First-principles data

AlGa₃N₂PSb (Cm) | r²SCAN-L (remark: doubtful: the cell and its end members may not have kept one structure) | energy relative to the composition-weighted average of Ga₃AlN₂P₂ and Ga₃AlN₂Sb₂ in their Cmm2 forms: 82.50 meV/atom